compound & system & functional & remark & log10(R_W(110)/R_Si₃N₄) for uptake at 150 °C \\
\hline
uncovered W(110) vs. NH₂/NH-terminated amorphous Si₃N₄ (4.3 and 4.3 per nm² respectively) & initial uptake of HfCl4 after the inhibitor 3-hexyne (100 Pa; a layer with a one-molecule gap in each cell wherever it stays), under 10 Pa of precursor & transition-state theory on optB88-vdW//r2SCAN+rVV10 (no better than guessing on published processes) & r2SCAN+rVV10 missed its lab check on sticking probabilities; first steps on ideal surfaces, not a film's selectivity; one patch of a glass that a learned potential made; the slab has a lower form; this approach missed its lab check on selectivity; uptake on Si3N4 may be too high; uptake on W(110) is rough & -0.6 \\